Computed values

Calculations on alpha-zinc diphosphide with HSE06 with spin-orbit coupling where it matters, at 300 K yield a density-of-states mass of the holes in HSE06 of 1.63 mₑ.

Calculations on PbHfS3 (Pnma) with HSE06 with spin-orbit coupling where it matters, at 300 K yield a density-of-states mass of the holes in HSE06 of 1.25 mₑ.

Calculations on CdIn4As4Se (Cm) (carriers: holes) with HSE06 with spin-orbit coupling where it matters, at 300 K yield a density-of-states mass of the holes in HSE06 of 0.54 mₑ.

Calculations on Bi2OSe2 (P4/nmm) (carriers: holes) with HSE06 with spin-orbit coupling where it matters, at 300 K yield a density-of-states mass of the holes in HSE06 of 0.99 mₑ.

With HSE06 with spin-orbit coupling where it matters, at 300 K, we obtain for CBTSe (Ama2) a density-of-states mass of the holes in HSE06 of 1.03 mₑ.

With HSE06 with spin-orbit coupling where it matters, at 300 K, we obtain for stannite Cu2CdSiTe4 (I-42m) a density-of-states mass of the holes in HSE06 of 0.67 mₑ.

Calculations on monoclinic silver antimony sulfide (C2/c) with HSE06 with spin-orbit coupling where it matters, at 300 K yield a density-of-states mass of the holes in HSE06 of 2.50 mₑ.

With HSE06 with spin-orbit coupling where it matters, at 300 K, we obtain for Ba2Cu2HfSe5 (C2/m) a density-of-states mass of the holes in HSE06 of 0.55 mₑ.

Calculations on MgGa2SiN4 (I-42m) with HSE06 with spin-orbit coupling where it matters, at 300 K yield a density-of-states mass of the holes in HSE06 of 1.75 mₑ.

Calculations on AgMg2InS4 (Cm) with HSE06 with spin-orbit coupling where it matters, at 300 K yield a density-of-states mass of the holes in HSE06 of 2.78 mₑ.

Calculations on delafossite copper gallium oxide with HSE06 with spin-orbit coupling where it matters, at 300 K yield a density-of-states mass of the holes in HSE06 of 11.41 mₑ.

With HSE06 with spin-orbit coupling where it matters, at 300 K, we obtain for AgCu2PS4 (Pmn21) a density-of-states mass of the holes in HSE06 of 0.74 mₑ.

With HSE06 with spin-orbit coupling where it matters, at 300 K, we obtain for Ag4Hg3Sn2Se9 (Cm) (carriers: holes) a density-of-states mass of the holes in HSE06 of 0.80 mₑ.

With HSE06 with spin-orbit coupling where it matters, at 300 K, we obtain for Ag2MgSnTe4 (I-4) (carriers: holes) a density-of-states mass of the holes in HSE06 of 0.49 mₑ.

With HSE06 with spin-orbit coupling where it matters, at 300 K, we obtain for CdAl4Sb4S (I-4) a density-of-states mass of the holes in HSE06 of 0.69 mₑ.

With HSE06 with spin-orbit coupling where it matters, at 300 K, we obtain for PtSnTe (P213) a density-of-states mass of the holes in HSE06 of 0.97 mₑ.

With HSE06 with spin-orbit coupling where it matters, at 300 K, we obtain for barium ditelluride (I4/mcm) a density-of-states mass of the holes in HSE06 of 0.51 mₑ.

With HSE06 with spin-orbit coupling where it matters, at 300 K, we obtain for Cd2GeSiP4 (I-4) a density-of-states mass of the holes in HSE06 of 0.43 mₑ.

Calculations on Cu2ZnSnTe2Se2 (C2) (carriers: holes) with HSE06 with spin-orbit coupling where it matters, at 300 K yield a density-of-states mass of the holes in HSE06 of 0.38 mₑ.

With HSE06 with spin-orbit coupling where it matters, at 300 K, we obtain for half-Heusler ThPtSn a density-of-states mass of the holes in HSE06 of 1.20 mₑ.

With HSE06 with spin-orbit coupling where it matters, at 300 K, we obtain for AgIrS2 (P21/m) a density-of-states mass of the holes in HSE06 of 3.54 mₑ.

Calculations on BaSc2Te4 (Pnma) with HSE06 with spin-orbit coupling where it matters, at 300 K yield a density-of-states mass of the holes in HSE06 of 0.39 mₑ.

With HSE06 with spin-orbit coupling where it matters, at 300 K, we obtain for AgAl3As2Te2 (Cmm2) a density-of-states mass of the holes in HSE06 of 0.60 mₑ.

With HSE06 with spin-orbit coupling where it matters, at 300 K, we obtain for germanium diarsenide (Pbam) (carriers: holes) a density-of-states mass of the holes in HSE06 of 0.92 mₑ.

Calculations on Ca2Cu2HfS5 (C2/m) with HSE06 with spin-orbit coupling where it matters, at 300 K yield a density-of-states mass of the holes in HSE06 of 0.96 mₑ.

With HSE06 with spin-orbit coupling where it matters, at 300 K, we obtain for B1 calcium telluride a density-of-states mass of the holes in HSE06 of 0.67 mₑ.

With HSE06 with spin-orbit coupling where it matters, at 300 K, we obtain for BaCdAsF (P4/nmm) a density-of-states mass of the holes in HSE06 of 1.07 mₑ.

Calculations on YAgTe2 (P-421m) with HSE06 with spin-orbit coupling where it matters, at 300 K yield a density-of-states mass of the holes in HSE06 of 0.36 mₑ.

Calculations on Ag4CdGe2S7 (Cc) with HSE06 with spin-orbit coupling where it matters, at 300 K yield a density-of-states mass of the holes in HSE06 of 2.45 mₑ.

Calculations on AgGaTeSe (I212121) with HSE06 with spin-orbit coupling where it matters, at 300 K yield a density-of-states mass of the holes in HSE06 of 0.41 mₑ.

With HSE06 with spin-orbit coupling where it matters, at 300 K, we obtain for Ga2SiS (I-42d) a density-of-states mass of the holes in HSE06 of 2.47 mₑ.

With HSE06 with spin-orbit coupling where it matters, at 300 K, we obtain for zinc telluride (F-43m) a density-of-states mass of the holes in HSE06 of 0.72 mₑ.